Calculated properties

Crystal & Case & Method & Remark & Result \\
\hline
neutral complex [Ga(H2PO4)3(H2O)3] in water & octahedral, singlet, ligand bound by 3 phosphoryl O, protonated at phosphoryl O ×6; ligand, in any protonation state: phosphate & ωB97M-V/SMD//B3LYP-D4 with no outer waters & a structure keeps a stray imaginary mode & highest occupied molecular orbital (HOMO) energy -10.869 eV; LUMO energy (may be a diffuse state) 0.428 eV; continuum-model energy of solvation -289.2 kJ/mol; molecular dipole moment 26.95 D \\
[Ru(C2H7NO)2(H2O)2]2+ in water & octahedral, singlet, ligand bound by 2 alcohol OH and 2 amine N, protonated at coordinated alcohol O ×2; ligand, in any protonation state: ethanolamine & ωB97M-V/SMD//B3LYP-D4 with no outer waters & - & highest occupied molecular orbital (HOMO) energy -8.092 eV; LUMO energy (may be a diffuse state) 0.555 eV; continuum-model energy of solvation -792.4 kJ/mol; electric dipole moment μ (centre-of-mass origin) 0.86 D \\
neutral complex [Sn(C2H4NO2)2(OH)2] in water & distorted octahedral, singlet, ligand bound by 2 amine N and 2 carboxyl O; ligand, in any protonation state: glycinate & ωB97M-V/SMD//B3LYP-D4 with no outer waters & - & highest occupied molecular orbital (HOMO) energy -10.387 eV; LUMO energy (may be a diffuse state) 0.417 eV; continuum-model energy of solvation -185.4 kJ/mol; molecular dipole moment 8.72 D \\
aqueous [Hg(C2H4NO2)(OH)(H2O)] & distorted seesaw, singlet, ligand bound by 1 amine N and 1 carboxyl O; ligand, in any protonation state: glycinate & ωB97M-V/SMD//B3LYP-D4 with no outer waters & - & highest occupied molecular orbital (HOMO) energy -9.882 eV; LUMO energy (may be a diffuse state) 0.323 eV; continuum-model energy of solvation -183.9 kJ/mol; molecular dipole moment 14.06 D \\
neutral complex [Ru(C6H5O7)(OH)(H2O)2] in water & octahedral, triplet, ligand bound by 1 alcohol O and 2 carboxyl O, protonated at carboxyl O; ligand, in any protonation state: citrate & ωB97M-V/SMD//B3LYP-D4 with no outer waters & - & highest occupied molecular orbital (HOMO) energy -9.816 eV; LUMO energy (may be a diffuse state) -1.626 eV; continuum-model energy of solvation -208.6 kJ/mol; molecular dipole moment 13.74 D \\
[Si(C2O4)3]2- (solvent: water) & octahedral, singlet, ligand bound by 6 carboxyl O; ligand, in any protonation state: oxalate & ωB97M-V/SMD//B3LYP-D4 with no outer waters & - & highest occupied molecular orbital (HOMO) energy -10.383 eV; LUMO energy (may be a diffuse state) 0.487 eV; continuum-model energy of solvation -614.9 kJ/mol; electric dipole moment μ (centre-of-mass origin) 0.02 D \\
[Zr(H3SiO4)(OH)2(H2O)3]⁺ in aqueous solution & distorted octahedral, singlet, ligand bound by 1 O, protonated at O ×3; ligand, in any protonation state: silicate & ωB97M-V/SMD//B3LYP-D4 with no outer waters & - & highest occupied molecular orbital (HOMO) energy -11.085 eV; LUMO energy (may be a diffuse state) 0.376 eV; continuum-model energy of solvation -431.8 kJ/mol; electric dipole moment μ (centre-of-mass origin) 19.29 D \\
[Sc(C6H4O2)(H2O)4]⁺ in aqueous solution & octahedral, singlet, ligand bound by 2 phenolic O; ligand, in any protonation state: catecholate & ωB97M-V/SMD//B3LYP-D4 with no outer waters & - & highest occupied molecular orbital (HOMO) energy -7.642 eV; LUMO energy (may be a diffuse state) 0.441 eV; continuum-model energy of solvation -408.2 kJ/mol; electric dipole moment μ (centre-of-mass origin) 21.64 D \\
[Ba(C2HO4)(H2O)7]⁺ in aqueous solution & tricapped trigonal prismatic, singlet, ligand bound by 2 carboxyl O, protonated at carboxyl O; ligand, in any protonation state: oxalate & ωB97M-V/SMD//B3LYP-D4 with no outer waters & - & highest occupied molecular orbital (HOMO) energy -10.172 eV; LUMO energy (may be a diffuse state) 0.288 eV; continuum-model energy of solvation -381.2 kJ/mol; electric dipole moment μ (centre-of-mass origin) 19.36 D \\
[Cu(C6H5N3)2(H2O)]⁺ in aqueous solution & T-shaped, singlet, ligand bound by 2 ring N, protonated at ring N ×2; ligand, in any protonation state: benzotriazole & ωB97M-V/SMD//B3LYP-D4 with no outer waters & - & highest occupied molecular orbital (HOMO) energy -9.044 eV; LUMO energy (may be a diffuse state) 0.168 eV; continuum-model energy of solvation -215.4 kJ/mol; electric dipole moment μ (centre-of-mass origin) 2.45 D \\
neutral complex [Mg(C5H7O2)(OH)(H2O)3] in water & octahedral, singlet, ligand bound by 2 carbonyl O; ligand, in any protonation state: acetylacetonate & ωB97M-V/SMD//B3LYP-D4 with no outer waters & - & highest occupied molecular orbital (HOMO) energy -8.549 eV; LUMO energy (may be a diffuse state) 0.608 eV; continuum-model energy of solvation -150.4 kJ/mol; molecular dipole moment 8.58 D \\
aqueous [La(C2H4NO2)2(H2O)5]⁺ & capped square antiprismatic, singlet, ligand bound by 2 amine N and 2 carboxyl O; ligand, in any protonation state: glycinate & ωB97M-V/SMD//B3LYP-D4 with no outer waters & - & highest occupied molecular orbital (HOMO) energy -9.898 eV; LUMO energy (may be a diffuse state) 0.328 eV; continuum-model energy of solvation -596.5 kJ/mol; electric dipole moment μ (centre-of-mass origin) 31.25 D \\
neutral complex [Zr(C4H4O4)(OH)2(H2O)2] in water & distorted octahedral, singlet, ligand bound by 2 carboxyl O; ligand, in any protonation state: succinate & ωB97M-V/SMD//B3LYP-D4 with no outer waters & - & highest occupied molecular orbital (HOMO) energy -10.270 eV; LUMO energy (may be a diffuse state) 0.603 eV; continuum-model energy of solvation -194.8 kJ/mol; molecular dipole moment 13.85 D \\
[AsO3(C6H5O2)]2- (solvent: water) & tetrahedral, singlet, ligand bound by 1 phenolic O, protonated at phenolic O; ligand, in any protonation state: catecholate & ωB97M-V/SMD//B3LYP-D4 with no outer waters & - & highest occupied molecular orbital (HOMO) energy -8.156 eV; LUMO energy (may be a diffuse state) 0.965 eV; continuum-model energy of solvation -857.5 kJ/mol; electric dipole moment μ (centre-of-mass origin) 14.15 D \\
aqueous [Bi(C5H7O2)(OH)(H2O)2]⁺ & roughly square pyramidal, singlet, ligand bound by 2 carbonyl O; ligand, in any protonation state: acetylacetonate & ωB97M-V/SMD//B3LYP-D4 with no outer waters & - & highest occupied molecular orbital (HOMO) energy -9.193 eV; LUMO energy (may be a diffuse state) 0.371 eV; continuum-model energy of solvation -298.7 kJ/mol; electric dipole moment μ (centre-of-mass origin) 4.22 D \\
aqueous [Ba(C4H5O6)(H2O)8]⁺ & tricapped trigonal prismatic, singlet, ligand bound by 1 carboxyl O, protonated at alcohol O ×2 and carboxyl O; ligand, in any protonation state: L-tartrate & ωB97M-V/SMD//B3LYP-D4 with no outer waters & - & highest occupied molecular orbital (HOMO) energy -9.969 eV; LUMO energy (may be a diffuse state) 0.267 eV; continuum-model energy of solvation -423.3 kJ/mol; electric dipole moment μ (centre-of-mass origin) 25.01 D \\
[WO3Cl2]³⁻(aq) & trigonal-bipyramidal (TBPY-5), S = ½ doublet & ωB97M-V/SMD//B3LYP-D4 with no outer waters & - & highest occupied molecular orbital (HOMO) energy -5.416 eV; LUMO energy (may be a diffuse state) 0.937 eV; continuum-model energy of solvation -1804.8 kJ/mol; electric dipole moment μ (centre-of-mass origin) 2.82 D \\
[Pd(C2HO4)(H2O)3]⁺ in aqueous solution & square planar, singlet, ligand bound by 1 carboxyl O, protonated at carboxyl O; ligand, in any protonation state: oxalate & ωB97M-V/SMD//B3LYP-D4 with no outer waters & - & highest occupied molecular orbital (HOMO) energy -10.679 eV; LUMO energy (may be a diffuse state) -0.877 eV; continuum-model energy of solvation -398.2 kJ/mol; electric dipole moment μ (centre-of-mass origin) 19.69 D \\